Calculated properties

crystal  space group  case  method  remark  result
rock-salt VN  -  Pt in dilute solid solution  r²SCAN  it replaces N; with a chemical potential of -1.58 eV for the replaced atom  solution energy E<sub>sol</sub> (elemental solute reference) 3.94 eV
ordered BeTe<sub>0.6</sub>Se<sub>0.4</sub>  #119  Se monovacancy, in the growth limit that most favours this defect  r2SCAN with HSE06 band edges  -  formation energy at the VBM for charge state +2 0.75 eV; formation energy at the VBM for charge state +1 2.03 eV; formation energy at the VBM for charge state 0 3.49 eV
Ba2 O3 Sr1  #164  (10-11) facet, top layer a half-occupied layer of O, then Ba, O and Sr, from the bulk band edges  HSE  -  IP 4.22 eV
bismoclite (BiOCl)  -  C atom occupying an O lattice site  HSE  further charges may be stable  charge-state transition level (4+/3+) referenced to the VBM 1.57 eV; charge-state transition level (4+/3+) under the CBM 2.01 eV; charge-state transition level (3+/2+) referenced to the VBM 1.90 eV; charge-state transition level (3+/2+) under the CBM 1.68 eV; charge-state transition level (2+/2−) referenced to the VBM 2.25 eV; charge-state transition level (2+/2−) under the CBM 1.33 eV